Calculated properties

Formula  Space group  Theory  CBM effective mass [m_0]
Sr$_3$AsSb  Pmmn  HLE17  0.71
ordered Al$_{0.125}$In$_{0.875}$Se  Cm  rev-vdW-DF2  0.08